DFT results

Crystal & Symmetry & Theory & Result \\
\hline
Cs$_3$F$_9$Rh$_2$ & P6$_3$/mmc, No. 194 & r2SCAN & nearest neighbours (Rh–F) 1.94 Å; nearest neighbours (Cs–F) 3.13 Å \\
La$_2$N$_2$Pt & I4/mmm, No. 139 & r2SCAN & elastic constant (C11) 205 GPa; elastic constant (C12) 74.7 GPa; elastic constant (C13) 77.1 GPa; elastic constant (C33) 289 GPa; elastic constant (C44) 39.0 GPa; elastic constant (C66) 63.1 GPa \\
Ag$_7$CaGa$_5$ & Imm2, No. 44 & r2SCAN & absorption of a small sphere in water (400 to 700 nm) 13 μm²/μm³; absorption of a small sphere in water (700 to 1350 nm) 3.0 μm²/μm³ \\
AuMgPt$_2$ & I4/mmm, No. 139 & r2SCAN & mean Bader basin volume (Mg) 5.2 Å³; mean Bader basin volume (Pt) 19.9 Å³; mean Bader basin volume (Au) 19.0 Å³ \\
TlAg2PdF8 & Cmmm & r2SCAN & electron density of states mass 2.5 m_e; effective density of conduction states at 300 K 9.6e+19 per cm³; distance to the next conduction band of its spin 0.35 eV; hole mass 3.2 m_e; hole density of states mass 6.8 m_e; effective density of valence states at 300 K 4.5e+20 per cm³ \\
Br$_8$MnSn$_3$ & R$\bar{3}$m, No. 166 & r2SCAN+U+rVV10 & energy above hull 49 meV/atom; density 4.48 g/cm³; formation energy with spin-orbit coupling -0.880 eV/atom \\
VZn13 & C2/m & r2SCAN & nearest neighbours (Zn–Zn) 2.54 Å; nearest neighbours (V–Zn) 2.60 Å \\
HfCo2RuB & P4/mmm & r2SCAN & colour CIELAB (L*) 77; colour CIELAB (a*) -1; colour CIELAB (b*) -1; colour CIELAB (C*) 2 \\
CuGe$_2$V & P4/nmm, No. 129 & r2SCAN & unscreened plasma energy of free electrons 1.52 eV; least unscreened plasma energy over polarisations 1.45 eV; lowest plasmon 19.15 eV; sunlight absorbed by an opaque piece 45 %; daylight through a 10 nm film 16 %; width of hyperbolic range 0.00 eV \\
Cl$_5$CrCs$_2$ & P4/mmm, No. 123 & r2SCAN+U+rVV10 & mean spins with what they induce (Cr) 3 μB \\
AuBaGaSr & Amm2, No. 38 & r2SCAN & absorption of a small sphere in water (400 to 700 nm) 30 μm²/μm³; absorption of a small sphere in water (700 to 1350 nm) 8.3 μm²/μm³ \\
CsLi6TaO6 & R-3m & HSE06 & theoretical least direct gap 6.35 eV; theoretical band gap with spin-orbit coupling 5.94 eV; theoretical least direct gap with spin-orbit coupling 6.21 eV \\